Calculated properties

Cu (111) surface, no adsorbates, etch step CF4(g) → CF3 (on 1 Cu) + F (on 3 Cu) (CF4 breaking its C-F bond), surface unit cell of 0.88 nm² by r2SCAN+rVV10 → Bader charge of the reacting Cu atom in the activated complex 0.13 e, Bader charge of the reacting C atom in the activated complex 2.20 e, Bader charge of the reacting F atom in the activated complex -0.67 e
unmodified tungsten (110), ordered monolayer of the thiol C6H5F9S (R-SH → RS* + ½ H2, R = 1H,1H,2H,2H-perfluorohexyl), surface density 2.83 molecules per nm², 1 in each cell by optB88-vdW on rev-vdW-DF2 geometries (remark: not checked against measurements; noisy by about 0.05 eV) → work function of the unfunctionalized surface 5.08 eV
non-crystalline Ga-Zn oxide of metal composition Ga:Zn = 5:1, Ga atom (bonded to 4 O; 3.95 Å from the defect) at interstitial H (charge -1; as a hydroxyl; nearest metals Ga at 2.3 Å, Zn at 2.4 Å, Ga at 2.5 Å, Ga at 2.6 Å and Ga at 2.7 Å) by HSE06 on r2SCAN geometries (remark: such values missed their lab check; a learned potential made the glass; metals trap two of the electrons, and in HSE06 such forms are almost never as stable as charge +1; includes a lasting rearrangement of the glass) → gallium-71 quadrupolar coupling C_Q -20.4 MHz
β-Si3N4(0001) with 6.0 NH2/nm² and 6.0 NH/nm², band of the antisymmetric Si-N stretch of NH bonded to two Si (mixed with the bend of NH bonded to two Si; one mode per cell) at the reacting site after the step N-H* + Hf(NMe2)4 → N-Hf(NMe2)3* + HNMe2, 1.5 nm² supercell by GGA-PBEsol (remark: the product may have lower forms) → mean length of the bonds involved in the stretch 1.714 Å
Al(111) (clean surface), C atom (bonded to 3 H and C) of intact adsorbed EtOH, adsorbed at an areal density of 0.91/nm² by PBEsol ΔSCF on r2SCAN+rVV10 geometries (remark: not checked against measurements; the hole is probably overscreened in this small cell) → core-level C 1s binding-energy shift (relative to C bonded to 3 H and C in gaseous EtOH, after adding the adsorbate-free surface's work function) -0.69 eV
Si(100)-(2×1), with one Br on each dimer atom, etch step (*Si)2SiBr2 + Br(g) → (*Si)SiBr3 + *Si• (Br• breaking the Si-Si back bond; once the site has reacted with 1 Br2), 1.18 nm² cell by r2SCAN+rVV10 (remark: this method missed its lab check on barriers; a barrierless path may exist; a lower path may exist; includes the strain of a crowded layer; its electronic state is in doubt; one ligand starts as a bridge to another atom; other bonds change too; semilocal DFT tends to lower or remove radicals' barriers; the saddle covers only part of the step) → E(TS) − E(adsorbed state) 0.59 eV
LiNbO3 (R3c), LiNbO3-type structure, in compression along [10-10], other stresses relaxed by HSE06 on r2SCAN geometries (remark: not checked against measurements; in r2SCAN an instability sets in before the peak) → theoretical compressive strength estimated at the r2SCAN peak-stress strain 54.0 GPa
gallium(III) arsenide, arsenic–gallium divacancy, charge -1, spin 1/2, about Cs symmetry, nucleus: As with 4 Ga at 2.44 to 2.49 Å, 2.47 Å from the atom with the most spin, mean of 2 alike by PBEsol on HSE06 geometries (remark: this charge is never the stable one) → net spin within the atom's Voronoi cell 0.037 electrons
gas-phase dissociative electron attachment e⁻ + SiCl(NMe2) → SiCl⁻ + NMe2 by B2GP-PLYP-D3(BJ)//ωB97X-D3(BJ) (remark: not checked against measurements) → 0 K thermochemical threshold energy 2.89 eV
HfZrO4 (P-1), Cu on Zr's site, an ordered alloy, with the pure elements as reservoirs by r2SCAN with HSE06 band edges (remark: not checked against measurements) → defect formation energy E^f for a mid-gap Fermi level 9.65 eV, q minimizing the formation energy E_f(q) at EF = Eg/2 above the VBM -2 e
otherwise H-terminated 4H-SiC(0001) with bilayer steps, reaction SiHCl(g) → SiHCl* (addition to dangling bonds; one Si atom bonds to the bare site) at a bare C atom at a step's edge, adjacent C-H group, surface supercell of 2.62 nm² by ωB97M-V//r2SCAN+rVV10 (remark: not checked against measurements) → reaction energy ΔE, separated reactants → product -2.37 eV
electron-induced heterolytic dissociation C2F3 → CF2⁻ + CF⁺ in the gas phase, parent molecule: trifluorovinyl radical by ωB97M-V//ωB97X-D3(BJ) (remark: not checked against measurements) → 0 K thermochemical threshold energy 11.62 eV